A phosphorus atom occupying a carbon lattice site in 4H-carborundum (P63mc) (polytype 4H, cubic (k) C site, charge state +1, N_def = 1E20 cm^-3, direction-averaged, carrier scattering of phonons omitted) was studied in HSE06 (partly with r2SCAN force constants) + T-matrix and Boltzmann transport (remark: the same calculation in r2SCAN missed its lab check on dopants that give free carriers; the defect's scattering is probably a little low), where its lattice thermal conductivity κ_L at 300 K including only the force-constant perturbation of the defect equals 368 W/m-K.